Calculated properties

Q: What does r2SCAN+rVV10 give for hexagonal SnAsSe3 (space group P6_3mc)?
A: The Sn 5s partial density of states at the Fermi level per eV per Sn atom is 0.56, the Sn 5p partial density of states at the Fermi level per eV per Sn atom is 0.11, the As 4s partial density of states at the Fermi level per eV per As atom is 0.073, the As 4p partial density of states at the Fermi level per eV per As atom is 0.20 and the Se 4p partial density of states at the Fermi level per eV per Se atom is 0.50.

Task: estimate the r2SCAN+rVV10 result for tetragonal Sr2BiAs2 (space group P4/mbm).
Answer: Sr 4d partial density of states at the Fermi level per eV per Sr atom 0.23, Bi 6s partial density of states at the Fermi level per eV per Bi atom 0.11, Bi 6p partial density of states at the Fermi level per eV per Bi atom 0.21, As 4s partial density of states at the Fermi level per eV per As atom 0.006 and As 4p partial density of states at the Fermi level per eV per As atom 0.92

Task: estimate the r2SCAN result for orthorhombic Ca3Mg11 (space group Immm).
Answer: Ca 3d partial density of states at the Fermi level per eV per Ca atom 0.82

Q: What does r2SCAN give for tetragonal Y2Pd4AlGe3 (space group P-4m2)?
A: The Y 4d partial density of states at the Fermi level per eV per Y atom is 0.77, the Pd 4d partial density of states at the Fermi level per eV per Pd atom is 0.31, the Al 3p partial density of states at the Fermi level per eV per Al atom is 0.37, the Ge 4s partial density of states at the Fermi level per eV per Ge atom is 0.032 and the Ge 4p partial density of states at the Fermi level per eV per Ge atom is 0.46.

Task: estimate the r2SCAN result for Mo2Fe6P3 (space group Pmmn).
Answer: Mo 4d partial density of states at the Fermi level per eV per Mo atom 0.83, Fe 3d partial density of states at the Fermi level per eV per Fe atom 0.62 and P 3p partial density of states at the Fermi level per eV per P atom 0.11

Task: estimate the r2SCAN result for rhombohedral Ag7BiF12 (space group R-3).
Answer: Ag 4d partial density of states at the Fermi level per eV per Ag atom 0.87, Bi 6s partial density of states at the Fermi level per eV per Bi atom 0.027, Bi 6p partial density of states at the Fermi level per eV per Bi atom 0.026 and F 2p partial density of states at the Fermi level per eV per F atom 0.24

Task: estimate the r2SCAN result for tetragonal TaGa2Al (space group I4/mmm).
Answer: Ta 5d partial density of states at the Fermi level per eV per Ta atom 0.46, Ga 4s partial density of states at the Fermi level per eV per Ga atom 0.013, Ga 4p partial density of states at the Fermi level per eV per Ga atom 0.041 and Al 3p partial density of states at the Fermi level per eV per Al atom 0.017

Q: What does r2SCAN give for rhombohedral Nb4VSn2 (space group R-3m)?
A: The Nb 4d partial density of states at the Fermi level per eV per Nb atom is 0.66, the V 3d partial density of states at the Fermi level per eV per V atom is 0.81, the Sn 5s partial density of states at the Fermi level per eV per Sn atom is 0.011 and the Sn 5p partial density of states at the Fermi level per eV per Sn atom is 0.073.